We ran optB88-vdW//r2SCAN+rVV10 on the reaction C2H3O2* + H2O → AcOH + OH* at a full inhibitor layer of acetic acid (bound by AcOH + OH* → C2H3O2* + H2O; 3.4 per nm²) on amorphous WO₃ with an OH density of 4.1 nm⁻², as a model of native W oxide (1.46 nm² cell) (remark: r2SCAN+rVV10 missed its lab check on layers' densities and losses; a higher saddle may lie on the way; one patch of a glass that a learned potential made; other bonds change too) and found that its activation barrier from the adsorbed state is 1.80 eV.

When slip by 1/6[11-2] on (111) in Ge (space group Fd-3m) (in the glide set, with 2×10²⁰ free holes per cm³) is calculated with r2SCAN (remark: not checked against measurements), the unstable stacking energy, atoms relaxed only perpendicular to the fault plane is 1622 mJ/m², the normalized displacement at the GSFE curve maximum, with atoms relaxed only normal to the fault plane is 0.5, the maximum restoring stress, relaxation along the plane normal only is 22.44 GPa and the GSFE at full slip (normal relaxation only) is 75.2 mJ/m².

We ran r2SCAN on Pt impurity in cubic Al1 Ru1 (space group Pm3̄m) (rich limits set by the pure elements or spontaneous vacancies, ignoring other compounds) (remark: this method missed its lab check; this route is in doubt) and found that its equilibrium activation energy for diffusion by the Al vacancy mechanism, relative to its most stable site (Ru-rich limit) is 7.24 eV and its Q (V_Al mechanism, equilibrium, Al-rich, from the most stable site) is 11.50 eV.

When the reaction HfCl4 → HfCl3* + Cl* at a full inhibitor layer of butylamine (bound by BuNH2 + OH* → C4H10N* + H2O; 4.2 per nm²) on amorphous HfO₂ surface bearing 6.7 OH groups per nm² (1.19 nm² cell) is calculated with r2SCAN+rVV10 (remark: not checked against measurements; from a constrained structure, not a true saddle; one patch of a glass that a learned potential made; other bonds change too), the transition-state energy referenced to the reactants at infinite separation is -1.70 eV and the ΔETS = ETS(with inhibitor) − ETS(without inhibitor), best site on each surface is 0.57 eV.

When the reaction C2H5O* + H2O → EtOH + OH* at a full inhibitor layer of ethanol (bound by EtOH → C2H5O* + ½ H2; 5.7 per nm²) on clean Ru(0001) (1.57 nm² cell, gas at 10 Pa) is calculated with transition-state theory on rev-vdW-DF2//r2SCAN+rVV10 (remark: r2SCAN+rVV10 missed its lab check on layers' densities and losses; a barrierless path may exist; includes a rearrangement of the surface), the Arrhenius activation energy referenced to the adsorbed state at 250 °C is 0.15 eV and the log10 of the first-order rate constant for reaction of the adsorbed species, in s⁻¹, at 250 °C is 11.2.

We ran HSE06 on the boron self-interstitial (Bᵢ) in cubic B1 N1 (space group F4̄3m) (in its lowest form at each charge) (remark: not checked against measurements) and found that its lowest principal value of the force dipole tensor at defect charge q = +1, Fermi level at the top of the valence band (positive when it dilates the crystal) is 19.2 eV, its intermediate principal component of the defect elastic dipole in charge state +1, Fermi energy at the valence-band maximum, positive for a defect that expands the host is 19.2 eV and its largest elastic dipole eigenvalue at charge +1, Fermi energy at the valence-band maximum (positive if the lattice expands) is 44.5 eV.

We ran optB88-vdW//r2SCAN+rVV10 on the reaction Ta(NMe2)5 → Ta(NMe2)4* + NMe2* (Ta(NMe2)5 = pentakis(dimethylamido)tantalum) on clean Co(0001) (0.84 nm² cell) (remark: not checked against measurements) and found that its ΔE_rxn (separated reactants → adsorbed products, surface annealed) is -1.23 eV.

When an O atom (bonded to 1 In, 1 Ga and 1 Zn; 3.32 Å from the defect) at an O vacancy holding one H (charge +1; as H on metal; the missing O was bonded to 1 In, 1 Ga and 1 Zn; nearest metals Ga at 1.8 Å, In at 2.1 Å, Zn at 2.4 Å, In at 3.2 Å and Zn at 3.3 Å) in non-crystalline In–Ga–Zn oxide with [In]:[Ga]:[Zn] = 4:2:3 is calculated with r2SCAN (remark: such values missed their lab check; a learned potential made the glass), the C_Q(¹⁷O) is 2.38 MHz and the ηQ is 0.18.

We ran r2SCAN on an O atom (bonded to 3 In and 1 Zn at 2.11 to 2.18 Å) in non-crystalline In–Ga–Zn oxide with [In]:[Ga]:[Zn] = 10:1:1 (defect-free, quenched sample 1) (remark: such values missed their lab check; a learned potential made the glass) and found that its C_Q(¹⁷O) is 1.70 MHz and its ηQ is 0.69.

We ran r2SCAN+rVV10 on Al_6/1T-PtSe₂ (monolayer) (lowest flat-lying form) and found that its min. d(Al–Al), intracluster is 2.53 angstrom, its nearest-neighbor distance to a surface Se atom is 2.51 angstrom, its μ_spin(cluster), Hirshfeld is 0.0 μ_B and its binding energy of the cluster to the surface, relative to the free cluster in the same frozen geometry (positive if bound) is 5.74 eV.

We ran rev-vdW-DF2 on Cp adsorbed on Co/Si-terminated CoSi2(110) (remark: this method missed its lab check) and found that its E_f (vs. CH₄(g), H₂(g)) is 4.89 eV.

When P42/nmc tetragonal ZrO₂, Zn on 3.12% of cation sites, compensating O vacancies on 1.56% of O sites (clamped to the polar phase's (001) plane at 0% biaxial strain, in its own lowest orientation, one quasi-random Zr31ZnO63 cell) is calculated with LDA (remark: not checked against measurements), the mean optical dielectric constant is 5.49.

We ran r2SCAN on an In atom (neighbours O at 2.05, 2.09, 2.12, 2.18 and 2.19 Å; nearest metal In at 3.08 Å; 2.38 Å from the defect) at an O vacancy (charge +2; the missing O was bonded to 2 In, 1 Ga and 1 Zn; nearest metals In at 2.4 Å, In at 2.5 Å, Zn at 2.5 Å, Ga at 2.9 Å and Ga at 3.4 Å) in amorphous InGaZnO₄ generated with a cooling rate of 3 K/ps (remark: not checked against measurements; a learned potential made the glass; without the cell's charged background, about 0.2 eV higher per unit of positive charge; with the core hole its sign may differ) and found that its initial-state chemical shift of the In 1s binding energy from its mean in the defect-free film is 0.44 eV and its In 1s binding energy shift without final-state effects, relative to the same atom in the absence of the defect is 0.71 eV.

We ran rev-vdW-DF2 on r2SCAN+rVV10 geometries on one Cr atom on free-standing monolayer GaS with one S vacancy in the upper face (remark: the same calculation in r2SCAN+rVV10 missed its lab check) and found that its Eb at the lowest-energy site, relative to the free atom (positive = bound) is 3.36 eV, its energy at the top of the pass-through barrier, relative to the atom far from the sheet is -0.20 eV, its most favourable site energy, adatom on the perfect sheet taken as zero is -2.27 eV and its energy of the penetration transition state referenced to the adatom on the pristine sheet is 0.89 eV.

When the reaction Ni(PF3)4(g) + 3/2 AlH(CH3)2(g) → NiAl(s) + 1/2 Al(CH3)3(g) + 4 PF3(g) + 3/2 CH4(g) is calculated with ωB97M-V with measured sublimation enthalpies and rev-vdW-DF2's formation energy of the solid (remark: this method missed its lab check), the enthalpy change of the reaction at 298 K is -1.74 eV.

When a Ga atom (bonded to 4 O; 3.96 Å from the defect) at interstitial H (charge +1; as a hydroxyl; nearest metals Ga at 2.4 Å, Zn at 2.5 Å, Ga at 2.7 Å, Ga at 2.8 Å and Zn at 2.8 Å) in amorphous Ga-Zn oxide (Ga:Zn = 2:1) is calculated with r2SCAN (remark: such values missed their lab check; a learned potential made the glass), the ⁷¹Ga C_Q is -8.4 MHz and the ηQ is 0.68.

When tetragonal (P42/nmc) HfO2 with Ni on 3.12% of the cation sites and compensating vacancies on 1.56% of the O sites (stress-free, one quasi-random Hf31NiO63 cell) is calculated with r2SCAN+rVV10 (remark: the tetragonal cell is distorted, and is tetragonal only on average; the atoms moved further after the cell was relaxed, which leaves some stress), the crystal volume per cation-sublattice site is 32.93 Å^3 and the net cell spin moment with initial moments aligned parallel is 2 μ_B.

When H at the grain boundary of a Σ3 (112)[11̄0] symmetric tilt bicrystal of fcc Cu (interstitial, 3.19 solute atoms per nm²) is calculated with r2SCAN, the minimum H–Cu separation is 1.72 angstrom, the Bader charge qB of the H impurity is -0.27 e and the expansion normal to the boundary relative to the clean boundary is 0.08 angstrom.

When the ligand transfer F* + Sn(acac)2 → acac* + SnF(acac), which hands acac to a top Zr atom (originally bonded to 6 F) on β-ZrF₄ (100) facet (1.54 nm² cell) is calculated with HSE06-D3(BJ)//r2SCAN+rVV10 (remark: r2SCAN+rVV10 missed its lab check on barriers; a lower path may exist), the activation energy from the adsorbed state is 0.01 eV, the energy of the TS referenced to the separated reactants is -1.71 eV, the reverse activation barrier relative to the adsorbed products is 1.07 eV and the overall activation barrier including product desorption (maximum energy increase from any state to a subsequent one) is 1.57 eV.

We ran harmonic transition-state theory on r2SCAN+rVV10//rev-vdW-DF2 on the conversion of surface-bound MoF₅ and AlH₃ into surface-bound AlH₃F and MoF₄ on Mo(110) (remark: the same calculation in rev-vdW-DF2 missed its lab check on barriers; a reactant or product has no intact minimum; further bonds break past the saddle) and found that its common logarithm of the rate constant of the forward reaction in s⁻¹ per site, at 200 °C and unit coverages is 4.4, its common logarithm of the rate constant of the forward reaction in s⁻¹ per site, at 300 °C and unit coverages is 5.9 and its common logarithm of the rate constant of the forward reaction in s⁻¹ per site, at 400 °C and unit coverages is 6.9.

We ran r2SCAN ΔSCF on r2SCAN+rVV10 geometries on an O atom (in C4H10AlO4; bonded to H and O; accepting an H bond from O, donating an H bond to O) of the adsorbed product of the step O-AlMe(OiPr)* + O3 → O-Al(OiPr)(CH2-OOOH)* (earlier: AlMe2(OiPr) monomer binds at O-H and loses Me as CH4) on α-cristobalite SiO₂(101) with 4.9 Q³ silanols/nm² (coverage 0.61 per nm²) (remark: not checked against measurements; the product may have lower forms; less sure, as electrons probably drifted into a level that the hole pulls down) and found that its O 1s core-level shift with respect to O bound to another O in gaseous O₃ is -2.41 eV and its screening contribution to the O 1s binding energy shift vs. O bonded to O in gaseous O₃ is -1.95 eV.

We ran r2SCAN+rVV10 on SiH₃/c-TaN(100), clean surface, distorted (coverage 0.65 per nm², intact) (remark: the thin slab distorts; the surface is metastable, as it has a lower form; at best metastable, as a reacted form is lower in r2SCAN+rVV10) and found that its net QTAIM charge of the adsorbate is -0.46 e, its adsorbate-induced work-function shift, Δφ is 0.24 eV and its modulus of the adsorbate's Hirshfeld-projected spin magnetic moment is 0.00 μ_B.

When the boron–vacancy pair moving on the silicon sublattice in Si (path: the lowest for long-range travel, charge 0) is calculated with PBEsol (remark: a rival form or path lies close; the same calculation in r2SCAN missed its lab check), the migration volume (positive if pressure raises the barrier) is -13.1 Å^3, the dE_m/dε for in-plane biaxial strain, (001) plane (ε > 0 in tension, min. over orientations) is 89 meV/%, the highest slope of migration energy vs. tensile biaxial strain in the (001) plane among hop orientations is 99 meV/%, the lower limit over orientations of the slope of hopping barrier versus tensile strain, uniaxial loading along [110] is -51 meV/% and the maximum strain derivative of the migration barrier over orientations, uniaxial stress along [110] (tensile strain positive) is 134 meV/%.

When gaseous O2 (name: oxygen) is calculated with CCSD(T)//ωB97X-D3(BJ), the AIE is 12.03 eV and the EA_ad is 0.40 eV.

We ran r2SCAN + T-matrix and Boltzmann transport on Zn on C's site in 4H-SiC (space group P63mc) (4H polytype, hexagonal (h) C site, charge -1, 1 unpaired electron, no free-carrier scattering, 1e20 defects/cm³) (remark: this method missed its lab check on dopants that give free carriers; the defect's scattering is probably a little low; leaves out scattering by the defect's spin or reorientation; rough, as its electronic state depends on the k-points) and found that its average rate of phonon scattering by defects at 2 THz is 3.6 ns⁻¹, its average rate of phonon scattering by defects at 3 THz is 43 ns⁻¹, its average rate of phonon scattering by defects at 4 THz is 480 ns⁻¹, its average rate of phonon scattering by defects at 6 THz is 220 ns⁻¹, its average rate of phonon scattering by defects at 8 THz is 200 ns⁻¹ and its average rate of phonon scattering by defects at 12 THz is 150 ns⁻¹.

We ran HISS on an O vacancy near the interface of Al2O3 on Ge(001) (3.4 Å into the amorphous Al2O3 from interface 2, the lower (001) face of Ge against Al2O3, at a site bonded to 3 Al) (remark: one site in one model; one charge is only metastable; a nearby site is lower; a lower state of another sort isn't counted; includes a wider rearrangement of the stack; not converged with the cell's size; a lower structure may be missing; the same calculation in HSE06 missed its lab check) and found that its energy of the +2/+1 charge transition level above the valence-band maximum of germanium is 1.40 eV and its energy of the +2/0 charge transition level above the valence-band maximum of germanium is 1.22 eV.

When the loss of one H atom from adsorbed CH₃C(O)₂CHC(CH₃)O to the Rh(211) surface, leaving CH₃C(O)₂CHC(CH₂)O* and H* is calculated with optB88-vdW//rev-vdW-DF2 (remark: the same calculation in rev-vdW-DF2 missed its lab check), the forward barrier Ea,fwd, referenced to the adsorbed reactant is 0.40 eV.

We ran PBEsol + Boltzmann transport with a constant relaxation time on hexagonal Hf5 Ni1 Sb3 (space group P6₃/mcm) (r2SCAN structure) (remark: the same calculation in r2SCAN missed its lab check on Hall coefficients for a constant mean free path; the mean Hall coefficient's sign depends on the scattering that is assumed; so anisotropic that a polycrystal's value can lie far from the mean) and found that its ordinary Hall coefficient R0 at 295 K in a weak field parallel to a (negative for electron-like carriers) is 1.54 ×10⁻¹⁰ m³/C, its low-field ordinary Hall coefficient RH at 295 K for B ∥ c is -12.0 ×10⁻¹⁰ m³/C and its ordinary Hall effect (OHE) coefficient averaged over orientations at 295 K (weak field, negative for electrons) is -2.96 ×10⁻¹⁰ m³/C.

When the reaction O-H* + Ru(EtCp)2 → O-Ru(EtCp)* + EtCpH (Ru(EtCp)2 = bis(ethylcyclopentadienyl)ruthenium) at a full inhibitor layer of butanal (bound by butanal + H* → C4H9O*; 3.0 per nm²) on hydroxylated ZrO₂(1̄11) in the monoclinic phase, with 4.5 bridging OH/nm² (1.33 nm² cell, gas at 10 Pa) is calculated with transition-state theory on rev-vdW-DF2//r2SCAN+rVV10 (remark: not checked against measurements; from a constrained structure, not a true saddle; the final products' energy is unknown; with estimated vibrations), the log10(net TOF / s⁻¹) at 150 °C, without competing reactions is -40.1, the log10(net TOF / s⁻¹) at 250 °C, without competing reactions is -32.8 and the log10(net TOF / s⁻¹) at 350 °C, without competing reactions is -27.8.

We ran optB88-vdW//rev-vdW-DF2 on the reaction Ti(CH3CH(CH3)OH)(CH3CH(CH3)O)(NH)* → Ti(CH3CH(CH3)O)(NH)* + CH3CH(CH3)OH* on N/Ti-terminated TiN(100) (remark: this method puts whole depositions too far uphill) and found that its reaction energy E_rxn, non-interacting separate adsorbates is 0.22 eV.

When the gas-phase EI fragmentation SnH₂F₂ + e⁻ → [SnHF₂]⁺ + H + 2e⁻ is calculated with r2SCAN-D4//ωB97X-D3(BJ) (remark: not checked against measurements), the thermodynamic energy threshold E_thr at 0 K is 11.96 eV.

When the gas-phase dissociative electron attachment e⁻ + PH2(OtBu) → PH2 + OtBu⁻ is calculated with r2SCAN-D4//ωB97X-D3(BJ) (remark: not checked against measurements), the thermodynamic energy threshold E_thr at 0 K is 1.35 eV.